Computed values

Task: estimate the r²SCAN result for B trapped at a vacancy of Ti in Ti2CN [I41/amd] (B next to 1 N and 2 C, including the vacancy's formation, B taken from α-rhombohedral B, removed Ti referred to the pure element) (remark: not checked against measurements).
Answer: solution energy (without zero-point energy) 5.02 eV

Q: What does r²SCAN give for a Zn atom (bonded to 4 O; to 5 O without the defect; 2.36 Å from the defect) at an O vacancy holding one H (charge -1; as H on metal; the missing O was bonded to 3 In and 1 Zn; nearest metals In at 2.0 Å, Zn at 2.4 Å, In at 2.4 Å, In at 2.5 Å and Zn at 2.9 Å) in amorphous In-Ga-Zn-O (In:Ga:Zn = 2:1:3) (remark: not checked against measurements; a learned potential made the glass; metals trap two of the electrons, and in HSE06 such forms are almost never as stable as charge +1; includes a lasting rearrangement of the glass; without the cell's charged background, about 0.2 eV higher per unit of positive charge; with the core hole its sign may differ)?
A: The initial-state Zn 1s binding-energy shift (relative to its element's mean in the defect-free film) is -0.07 eV and the initial-state Zn 1s binding-energy shift (relative to the same atom without the defect) is 0.14 eV.

Task: estimate the LDA result for polar orthorhombic (Pca21) HfO₂ with Si on 6.25% of the cation sites and Ti on 6.25% of the cation sites (no applied stress, one quasirandom Hf₂₈Si₂Ti₂O₆₄ supercell, single-domain homogeneous reversal by way of the T phase (P4_2/nmc)) (remark: the same calculation in r2SCAN+rVV10 missed its lab check; the polar phase is strongly distorted; the tetragonal structure is distorted; real films switch at far lower fields).
Answer: intrinsic coercive field from the path's steepest slope (forward) 11.5 MV/cm and intrinsic coercive field from the path's steepest slope (backward) 12.4 MV/cm

Task: estimate the LAK on r2SCAN geometries result for an O atom (bonded to 1 Ga and 3 Zn; 2.88 Å from the defect) at an O vacancy holding one H (charge -1; as H on metal; the missing O was bonded to 1 Ga and 3 Zn; nearest metals Ga at 1.8 Å, Zn at 2.1 Å, Zn at 2.2 Å, Zn at 2.8 Å and Zn at 3.2 Å) in amorphous Ga-Zn mixed oxide with a molar Ga-to-Zn ratio of 1:2 (remark: such values missed their lab check; a learned potential made the glass; metals trap two of the electrons, and in HSE06 such forms are almost never as stable as charge +1).
Answer: quadrupole coupling C_Q of ¹⁷O -2.36 MHz

Task: estimate the r2SCAN ΔSCF on r2SCAN+rVV10 geometries result for an O atom (in C4H10AlO; bonded to C and Al, and to Si of the surface) of reacted AlMe2(OiPr) (split into C4H10AlO (on Ge and Si) and CH3 (on Si)) on bare Si₀.₅Ge₀.₅(100) slab with surface dimers buckled in a p(2 × 2) pattern (adsorbed at an areal density of 0.82/nm²) (remark: not checked against measurements; one random arrangement of the alloy; other products may be lower).
Answer: core-level O 1s binding-energy shift (relative to O bonded to C and Al in gaseous AlMe2(OiPr)) 1.27 eV, initial-state part of the O 1s shift (relative to O bonded to C and Al in gaseous AlMe2(OiPr)) 3.47 eV and final-state (screening) part of the O 1s shift (relative to O bonded to C and Al in gaseous AlMe2(OiPr)) -2.20 eV

Q: What does transition-state theory with Eckart tunneling on r2SCAN-D4//ωB97X-D3(BJ) give for the silyl-transfer reaction SiH₂I₂ + Si₂Cl₆ → SiHI₂SiCl₃ + SiHCl₃ in the gas phase (remark: not checked against measurements)?
A: The log10 of the rate constant in cm³ molecule⁻¹ s⁻¹ (100 °C, high-pressure limit) is -52.5, the log10 of the rate constant in cm³ molecule⁻¹ s⁻¹ (200 °C, high-pressure limit) is -44.8, the log10 of the rate constant in cm³ molecule⁻¹ s⁻¹ (300 °C, high-pressure limit) is -39.7 and the log10 of the rate constant in cm³ molecule⁻¹ s⁻¹ (400 °C, high-pressure limit) is -36.1.

Task: estimate the r2SCAN ΔSCF result for an In atom (neighbours O at 2.09, 2.12, 2.18 and 2.18 Å; H at 1.81 Å; nearest metal Zn at 2.87 Å; 1.81 Å from the defect) at interstitial H (charge -1; as H on metal; nearest metals In at 1.8 Å, Zn at 1.9 Å, Ga at 2.7 Å, Zn at 2.8 Å and In at 3.6 Å) in amorphous In-Ga-Zn-O (In:Ga:Zn = 2:1:2) (remark: not checked against measurements; a learned potential made the glass; usually not the lowest form at this charge; includes a lasting rearrangement of the glass; without the cell's charged background, about 0.2 eV higher per unit of positive charge).
Answer: core-level In 3d binding-energy shift (relative to its element's mean in the defect-free film) 0.09 eV

Q: What does r²SCAN give for Zr at the Σ5 (210)[001] symmetric tilt grain boundary in fcc Rh (substituting for Rh 1.8 Å from the boundary plane, one solute atom per 0.81 nm²) (remark: this method missed its lab check)?
A: The segregation energy from a substitutional site in bulk Rh (negative if bound) is -0.63 eV.

Task: estimate the HSE06 result for an Ag_Ga center in cubic ordered Ga₀.₈₇₅Al₀.₁₂₅As [F4̄3m] (ordered alloy, 24g site with 4-fold As coordination, mean distance 2.46 Å, atoms exchanged with the pure elemental phases) (remark: not checked against measurements).
Answer: formation energy with Fermi level in mid gap 2.40 eV, most stable charge with Fermi level in mid gap -1 e, formation energy with Fermi level at valence band top (charge 0) 2.80 eV, formation energy with Fermi level at valence band top (charge -1) 3.14 eV and formation energy with Fermi level at valence band top (charge -2) 3.91 eV

Q: What does PW6B95-D3(BJ)//ωB97X-D3(BJ) give for the gas-phase formation of SiHCl(NH₂)₂ and HCl from SiHCl₂NH₂ and NH₃ by protonolysis?
A: The reaction enthalpy at 298 K is 27.4 kJ/mol.

Q: What does PBEsol ΔSCF on r2SCAN+rVV10 geometries give for an N atom (in C12H33N4Zr; bonded to H, 2 C and Zr; donating an H bond to O) of reacted Zr(NEtMe)4 (turned into C12H33N4Zr (with H from the slab, on O)) on β-Si3N4(0001) with 6.0 OH and 6.0 NH per nm² (coverage 0.67 per nm²) (remark: not checked against measurements; the surface is metastable, as it has a lower form; other products may be lower)?
A: The core-level N 1s binding-energy shift (relative to N bonded to 2 C and Zr in gaseous Zr(NEtMe)4) is 2.66 eV.

Task: estimate the HISS result for the (Au_Si + Sn_Si) complex in diamond cubic silicon [Fd3̄m] (overall spin moment 1 μB when the defect charge is 0, 0 μB when it is -1) (remark: from an extrapolated curve; such barriers missed their lab check, and real ones can be far lower).
Answer: classical capture barrier from the configuration-coordinate curves (hole capture at charge -1) 1.04 eV

Task: estimate the HSE06 result for an Ir_Hf center in tetragonal hafnia [P4₂/nmc] (remark: this charge state isn't settled).
Answer: distance from the Ir atom to its nearest neighbour, O (charge +7) 1.78 Å, displacement of the Ir atom from the lattice site (charge +7) 0.34 Å, distance from the Ir atom to its nearest neighbour, O (charge +6) 1.85 Å, displacement of the Ir atom from the lattice site (charge +6) 0.33 Å, distance from the Ir atom to its nearest neighbour, O (charge +2) 1.89 Å and displacement of the Ir atom from the lattice site (charge +2) 0.50 Å

Q: What does PBEsol give for the band of the skeletal bend at N bonded to two C and Si (mixed with the skeletal bend at Si bonded to two C, N and O; rock of CH3 bonded to C; one mode per cell) at the reacting site after the step O-H* + SiMe3(NEt2) → O-SiMe2(NEt2)* + CH4 on (101) surface of α-cristobalite SiO₂ with 4.9 Q³ silanols/nm² (lateral cell size 1.6 nm²) (remark: not checked against measurements; the product may have lower forms; rough, from few k-points)?
A: The infrared intensity (per cell, summed over both in-plane directions) is 29 km/mol.

Q: What does RPBE on r2SCAN+rVV10 geometries give for a short-circuited Cr(110)/HfO₂(001)/Cr(110) capacitor with a polar Pca2_1 film (monodomain film of 8 cation layers, body-centered cubic chromium strained to match it, abrupt interfaces, cubic fluorite as the nonpolar reference) (remark: the same calculation in HSE06 missed its lab check; the electrode is strained by up to 5.4%; sensitive to spin)?
A: The electron barrier (interface that the polarization points away from) is 1.53 eV, the electron barrier (interface that the polarization points toward) is 1.69 eV, the hole barrier (interface that the polarization points away from) is 3.04 eV and the hole barrier (interface that the polarization points toward) is 2.88 eV.

Q: What does PBEsol give for a 2D Al₂O₃ monolayer of the α-In₂Se₃ structure type (in a form that is polar, but stacked as AbBaC, on its own relaxed lattice) (remark: not checked against measurements)?
A: The energy relative to the polar form is 7.09 meV per 5-atom cell.